DFT results

one-shot HSE06 on r2SCAN+rVV10 orbitals and geometries run on freestanding (110)-oriented tetragonal Hf0.5Zr0.5O2 (P42/nmc) thin film with a thickness of 6 cation layers, alternating Hf/Zr planes, coverage of 1 O_ads (peroxo) per 26 Å² per side, indexed to a 3.6 × 3.6 × 5.2 Å cell (remark: not checked against measurements; it may have no barrier to the lower form; only metastable) finished: E_surf (mean of both faces, relative to the crystal and free O2 at 0 K) = 1.83 J/m2, energy with respect to the bulk monoclinic (P21/c) phase and isolated O2 at 0 K = 624.8 meV per cation, surface peroxide formation energy E_f per extra O atom (bare slab reference, O2 reservoir, negative if favorable) = 0.026 eV, IP − IP_bare (each from the bulk valence band edge and averaged over both faces) = -0.20 eV
PBEsol on r2SCAN+rVV10 geometries run on a free-standing (-101) film of 8 cation layers cut from monoclinic (P21/c) HfO2, with 1 × (O replaced by 2 Cl) on each face per 35 Å² cell (remark: not checked against measurements) finished: E_surf (mean of both faces, relative to the crystal and free HCl and H2O at 0 K) = 0.53 J/m2, formation energy relative to bulk monoclinic P21/c and gas-phase HCl and H2O at 0 K = 144.6 meV per cation, formation energy of the Cl-substituted slab from the clean slab and HCl with loss of H2O, per O replaced by 2 Cl (negative if favourable) = -2.081 eV, magnitude of the vacuum potential step across the slab = 0.00 eV
LDA on r2SCAN+rVV10 geometries run on freestanding (101)-oriented ZrO2 thin film 12 cation layers thick, cut from the ferroelectric orthorhombic Pca2_1 phase, polar axis ∥ c, H2O adsorbed on both sides (3 per side per 37 Å² cell), the positive side losing 1 H⁺ per cell to the negative side (remark: not checked against measurements) finished: E_surf (mean of both faces, relative to the crystal and free H2O at 0 K) = -0.46 J/m2, energy with respect to the bulk monoclinic (P21/c) phase and isolated H2O at 0 K = -48.4 meV per cation, ΔE_bulk of the parent phase relative to the m-phase (P21/c) = 40.1 meV per cation
r2SCAN+rVV10 run on a free-standing (100) film of 5 cation layers cut from α-PbO2-type (Pbcn) TiO2, indexed on a 4.5 × 5.5 × 4.9 Å cell, bare (remark: not checked against measurements) finished: E_surf (mean of both faces) = 1.72 J/m2, magnitude of the vacuum potential step across the slab = 0.00 eV
RPBE//rev-vdW-DF2 run on PtSi (platinum silicide) (Pnma, No. 62), (101) surface, outer planes as cut: Pt/Pt/Si/Si at depths of 0.0/0.1/0.2/0.9 Å, axes: 5.7 × 3.6 × 6.0 Å (remark: not checked against measurements) finished: E_surf = 1.04 J/m2